Simulation summary

GdTi$_2$O$_5$ (Pbam) was studied in r2SCAN+U, where its vib. free energy (50 K) equals 67 meV/atom, its vib. free energy (100 K) equals 65 meV/atom, its vib. free energy (200 K) equals 57 meV/atom, its vib. free energy (298 K) equals 41 meV/atom, its vib. free energy (600 K) equals -44 meV/atom and its vib. free energy (1000 K) equals -212 meV/atom. Ag3VTe4 (P-43m) was studied in r2SCAN+rVV10, where its vib. free energy (50 K) equals 21 meV/atom, its vib. free energy (100 K) equals 13 meV/atom, its vib. free energy (200 K) equals -16 meV/atom, its vib. free energy (298 K) equals -57 meV/atom, its vib. free energy (600 K) equals -225 meV/atom and its vib. free energy (1000 K) equals -507 meV/atom. orthorhombic Sc$_2$Mo$_3$O$_{12}$ was studied in DFT-r2SCAN, where its vib. free energy (50 K) equals 71 meV/atom, its vib. free energy (100 K) equals 69 meV/atom, its vib. free energy (200 K) equals 57 meV/atom, its vib. free energy (298 K) equals 38 meV/atom, its vib. free energy (600 K) equals -56 meV/atom and its vib. free energy (1000 K) equals -235 meV/atom. Within DFT-r2SCAN, SrCO$_3$ (P2$_1$/m) is found to have a vib. free energy (50 K) of 96 meV/atom, a vib. free energy (100 K) of 94 meV/atom, a vib. free energy (200 K) of 83 meV/atom, a vib. free energy (298 K) of 66 meV/atom, a vib. free energy (600 K) of -20 meV/atom and a vib. free energy (1000 K) of -184 meV/atom. Within DFT-r2SCAN, YGeF$_7$ (P2$_1$) is found to have a vib. free energy (50 K) of 57 meV/atom, a vib. free energy (100 K) of 55 meV/atom, a vib. free energy (200 K) of 45 meV/atom, a vib. free energy (298 K) of 25 meV/atom, a vib. free energy (600 K) of -71 meV/atom and a vib. free energy (1000 K) of -255 meV/atom. SnP$_2$S$_6$ (R3) was studied in r2SCAN+rVV10, where its vib. free energy (50 K) equals 50 meV/atom, its vib. free energy (100 K) equals 47 meV/atom, its vib. free energy (200 K) equals 33 meV/atom, its vib. free energy (298 K) equals 10 meV/atom, its vib. free energy (600 K) equals -100 meV/atom and its vib. free energy (1000 K) equals -303 meV/atom. FeB4 (Pnnm) was studied in DFT-r2SCAN, where its vib. free energy (50 K) equals 102 meV/atom, its vib. free energy (100 K) equals 102 meV/atom, its vib. free energy (200 K) equals 99 meV/atom, its vib. free energy (298 K) equals 92 meV/atom, its vib. free energy (600 K) equals 41 meV/atom and its vib. free energy (1000 K) equals -78 meV/atom. C$_6$H$_4$Cl$_2$CuN$_2$S (P2$_1$/m) was studied in r2SCAN+rVV10, where its vib. free energy (50 K) equals 163 meV/atom, its vib. free energy (100 K) equals 161 meV/atom, its vib. free energy (200 K) equals 153 meV/atom, its vib. free energy (298 K) equals 141 meV/atom, its vib. free energy (600 K) equals 78 meV/atom and its vib. free energy (1000 K) equals -47 meV/atom. Within DFT-r2SCAN, Ni4Ir (I4/m) is found to have a vib. free energy (50 K) of 35 meV/atom, a vib. free energy (100 K) of 33 meV/atom, a vib. free energy (200 K) of 17 meV/atom, a vib. free energy (298 K) of -8 meV/atom, a vib. free energy (600 K) of -129 meV/atom and a vib. free energy (1000 K) of -349 meV/atom. Na$_2$CoCl$_4$ (Pnma) was studied in r2SCAN+U, where its vib. free energy (50 K) equals 28 meV/atom, its vib. free energy (100 K) equals 23 meV/atom, its vib. free energy (200 K) equals 1 meV/atom, its vib. free energy (298 K) equals -32 meV/atom, its vib. free energy (600 K) equals -177 meV/atom and its vib. free energy (1000 K) equals -428 meV/atom. Within DFT-r2SCAN, YbRu2P2 (I4/mmm) is found to have a vib. free energy (50 K) of 42 meV/atom, a vib. free energy (100 K) of 39 meV/atom, a vib. free energy (200 K) of 25 meV/atom, a vib. free energy (298 K) of 0.0 meV/atom, a vib. free energy (600 K) of -115 meV/atom and a vib. free energy (1000 K) of -326 meV/atom. Within r2SCAN+rVV10, Cs$_2$CdBr$_4$ (Pnma) is found to have a vib. free energy (50 K) of 10 meV/atom, a vib. free energy (100 K) of -2 meV/atom, a vib. free energy (200 K) of -43 meV/atom, a vib. free energy (298 K) of -96 meV/atom, a vib. free energy (600 K) of -303 meV/atom and a vib. free energy (1000 K) of -637 meV/atom. CuGaF$_6$ (R$\bar{3}$) was studied in DFT-r2SCAN, where its vib. free energy (50 K) equals 58 meV/atom, its vib. free energy (100 K) equals 57 meV/atom, its vib. free energy (200 K) equals 48 meV/atom, its vib. free energy (298 K) equals 30 meV/atom, its vib. free energy (600 K) equals -60 meV/atom and its vib. free energy (1000 K) equals -238 meV/atom. TiFeIrAl (F$\bar{4}$3m) was studied in DFT-r2SCAN, where its vib. free energy (50 K) equals 47 meV/atom, its vib. free energy (100 K) equals 45 meV/atom, its vib. free energy (200 K) equals 34 meV/atom, its vib. free energy (298 K) equals 14 meV/atom, its vib. free energy (600 K) equals -87 meV/atom and its vib. free energy (1000 K) equals -280 meV/atom. Sr3BiN (Pm-3m) was studied in r2SCAN+rVV10, where its vib. free energy (50 K) equals 26 meV/atom, its vib. free energy (100 K) equals 20 meV/atom, its vib. free energy (200 K) equals -6 meV/atom, its vib. free energy (298 K) equals -42 meV/atom, its vib. free energy (600 K) equals -197 meV/atom and its vib. free energy (1000 K) equals -461 meV/atom. Within DFT-r2SCAN, In4GeS4 (Pa-3) is found to have a vib. free energy (50 K) of 32 meV/atom, a vib. free energy (100 K) of 28 meV/atom, a vib. free energy (200 K) of 7 meV/atom, a vib. free energy (298 K) of -23 meV/atom, a vib. free energy (600 K) of -160 meV/atom and a vib. free energy (1000 K) of -401 meV/atom.